Computed values

## trigonal yttrium oxyfluoride, Li_Y
DD-RSH-CAM results
remark: this charge state isn't settled
dNN(Li–F) at q = +1: 1.95 Å
displacement of Li from the lattice site in charge state +1: 0.84 Å
dNN(Li–O) at q = 0: 1.94 Å
displacement of Li from the lattice site in charge state 0: 0.48 Å
dNN(Li–O) at q = -2: 1.98 Å
displacement of Li from the lattice site in charge state -2: 0.42 Å